{"formula": "Ca12MgCu6", "sg": "Im-3", "xc": "r2SCAN", "interband contribution to ε_2 at 0.5 eV": 98, "interband contribution to ε_2 at 0.75 eV": 56, "interband contribution to ε_2 at 1 eV": 25, "interband contribution to ε_2 at 1.25 eV": 14, "interband contribution to ε_2 at 1.5 eV": 9.9, "interband contribution to ε_2 at 2 eV": 7.3}
{"formula": "YCuSi", "sg": "P-6m2, No. 187", "xc": "r2SCAN", "interband contribution to ε_2 at 0.5 eV": 21, "interband contribution to ε_2 at 0.75 eV": 24, "interband contribution to ε_2 at 1 eV": 35, "interband contribution to ε_2 at 1.25 eV": 33, "interband contribution to ε_2 at 1.5 eV": 21, "interband contribution to ε_2 at 2 eV": 6.7}
{"formula": "Ag3Br3F", "sg": "Cmcm, No. 63", "xc": "r2SCAN+rVV10", "interband contribution to ε_2 at 0.5 eV": 9.6, "interband contribution to ε_2 at 0.75 eV": 9.7, "interband contribution to ε_2 at 1 eV": 3.1, "interband contribution to ε_2 at 1.25 eV": 1.2, "interband contribution to ε_2 at 1.5 eV": 0.79, "interband contribution to ε_2 at 2 eV": 0.75}
{"formula": "Sc2Mg3AgAu2", "sg": "P-4m2, No. 115", "xc": "r2SCAN", "interband contribution to ε_2 at 3 eV": 10, "interband contribution to ε_2 at 5 eV": 9.9}